First-principles data

formula; space group; case; theory; remark; result
Y8Ti; I4/mmm; -; optPBE-vdW; -; electronic density of states near the Fermi level (within about 0.2 eV) 1.579 states/eV per atom
Ti₂TaSi₂; P4/mbm; -; rev-vdW-DF2; -; electronic density of states near the Fermi level (within about 0.2 eV) 0.458 states/eV per atom
ordered Sc₀.₆Ga₀.₄N; -; film, in (001) orientation,, about 8 Å thick ({110} on the underlying cubic axes), with Sb for the outermost N; optB88-vdW; -; electronic density of states near the Fermi level (within about 0.2 eV) 0.602 states/eV per atom
La₈Al₂Ge; C2/m; (001) surface, 20.1 Å film; r²SCAN; -; electronic density of states near the Fermi level (within about 0.2 eV) 0.910 states/eV per atom
BaLaBi; I4/mmm; -; HSE06; -; electronic density of states near the Fermi level (within about 0.2 eV) 0.879 states/eV per atom
Sr₂NiGe; R3m; -; HSE06; -; "electronic density of states near the Fermi level (within about 0.2 eV) 0.607 states/eV per atom; average Fermi velocity 3.334 10⁵ m/s"
Zr₂AlC; R3̄m; (112̄0) surface, 9.9 Å film; GGA-PBEsol; -; electronic density of states near the Fermi level (within about 0.2 eV) 0.691 states/eV per atom
MnFe₂Ni₃; Amm2; (010) surface, 5.2 Å film; HSE06; -; "electronic density of states near the Fermi level (within about 0.2 eV) 0.233 states/eV per atom; highest spin magnetic moment among all atomic sites 4.194 μB"
VMoN₂; P6̄m2; (112̄0) surface, 7.0 Å film; GGA-PBEsol; -; electronic density of states near the Fermi level (within about 0.2 eV) 0.550 states/eV per atom
ordered YTe₀.₅Se₀.₅; P4mm; -; r²SCAN; -; "electronic density of states near the Fermi level (within about 0.2 eV) 0.460 states/eV per atom; average Fermi velocity 5.455 10⁵ m/s"
Heusler TiFe₂Ga; -; (110) surface, 4.1 Å film; LDA; -; "electronic density of states near the Fermi level (within about 0.2 eV) 1.114 states/eV per atom; highest spin magnetic moment among all atomic sites 1.249 μB"
LaCoPdP₂; -; film, in (110) orientation,, about 8 Å thick ({100} on the underlying tetragonal axes), with Ru for the outermost Co; optB88-vdW; -; electronic density of states near the Fermi level (within about 0.2 eV) 0.687 states/eV per atom
LaPtAuGa₂; P4/nmm; (110) surface, 4.4 Å film; WC; -; electronic density of states near the Fermi level (within about 0.2 eV) 0.512 states/eV per atom
Ga2Al3O8; C2/m; (100) surface, 9.0 Å film; OFR2; -; electronic density of states near the Fermi level (within about 0.2 eV) 0.612 states/eV per atom
SrAuGa2Sn; Imm2; (100) surface, 8.7 Å film; mBEEF; doubtful; electronic density of states near the Fermi level (within about 0.2 eV) 0.503 states/eV per atom
MgNi₄Ga₃; R3̄m; (101̄0) surface, 4.7 Å film; GGA-PBEsol; doubtful: the cells may differ in a second way, such as a distortion that only some of them made, so their differences needn't come from the stated change; electronic density of states near the Fermi level (within about 0.2 eV) 0.619 states/eV per atom
Mn₂Co₃Ge; P3̄m1; (101̄0) surface, 3.5 Å film; r²SCAN; -; "electronic density of states near the Fermi level (within about 0.2 eV) 0.658 states/eV per atom; spin polarisation in the vicinity of the Fermi level -55.71 %; highest spin magnetic moment among all atomic sites 3.967 μB"
Rh3Ni4; I4/mmm; -; r²SCAN; -; "electronic density of states near the Fermi level (within about 0.2 eV) 1.010 states/eV per atom; spin polarisation in the vicinity of the Fermi level -43.93 %; highest spin magnetic moment among all atomic sites 0.938 μB"
Zr₂Ru₃PdSi₃; Amm2; (110) surface, 3.5 Å film; r²SCAN; doubtful; electronic density of states near the Fermi level (within about 0.2 eV) 0.652 states/eV per atom
Pd2TeSe6; P-31m; (0001) surface, 9.7 Å film; r²SCAN; -; electronic density of states near the Fermi level (within about 0.2 eV) 0.282 states/eV per atom
Au₃Ag₂Sn₃; P6₃/mcm; (112̄0) surface, 8.2 Å film; GGA-PBEsol; doubtful: the cells may differ in a second way, such as a distortion that only some of them made, so their differences needn't come from the stated change; electronic density of states near the Fermi level (within about 0.2 eV) 0.345 states/eV per atom
CoAl3; P-3m1; (10-10) surface, 14.6 Å film; GGA-PBEsol; -; "electronic density of states near the Fermi level (within about 0.2 eV) 0.593 states/eV per atom; spin polarisation in the vicinity of the Fermi level -7.37 %; highest spin magnetic moment among all atomic sites 0.647 μB"
La₂Au₄Ag₃; Fmmm; (001) surface, 21.7 Å film; r2SCAN+SOC; -; electronic density of states near the Fermi level (within about 0.2 eV) 0.498 states/eV per atom
TaNbWMo₃; P2₁/m; (001) surface, 8.5 Å film; GGA-PBEsol; -; electronic density of states near the Fermi level (within about 0.2 eV) 0.934 states/eV per atom